ZrAu2Zn [Fm-3m], (331) surface
functional: r2SCAN+rVV10
surface energy σ: 1.66 J m-2

AgMg26O27 [I4/mmm], (001) surface plane, same facet, different termination
functional: DFT-r2SCAN
surface energy σ: 1.06 J m-2

Ce2AsSe [P4/mmm]
functional: r2SCAN+rVV10
ρ: 6.54 g cm⁻³
cohesive energy: 5.58 eV/atom
density of states at the Fermi level: 0.521 per eV per atom

β-divanadium pentoxide
functional: DFT-r2SCAN
clamped-ion permittivity ε_∞ computed with the r2SCAN functional: 6.11
expt.: V2O5 (Pmmn): electronic permittivity 4

ordered Hf0.5Zr0.5Os [Fm-3m]
functional: DFT-r2SCAN
net spin moment: 0.00 Bohr magnetons per atom

Mg26NiO27 [Fm-3m]
functional: DFT-r2SCAN
formation energy per atom: -2.93 eV/atom

Sr2AgO2Cl [R-3m], (10-14) surface plane
functional: r2SCAN+rVV10
E_vac − E_VBM: 4.26 eV

ScAuSi [P-6m2]
functional: DFT-r2SCAN
net spin moment: 0.00 Bohr magnetons per atom

TiSi31 [I-43m]
functional: DFT-r2SCAN
net spin moment: 0.00 Bohr magnetons per atom

tetragonal dimolybdenum boride [I4/mcm], (112) surface plane
functional: r2SCAN+rVV10
workfunction: 3.98 eV

Si31P [I-43m]
functional: DFT-r2SCAN
formation energy per atom: 0.01 eV/atom

Zn16NS15 [I-43m], NM calculation
functional: DFT-r2SCAN
formation energy per atom: -0.87 eV/atom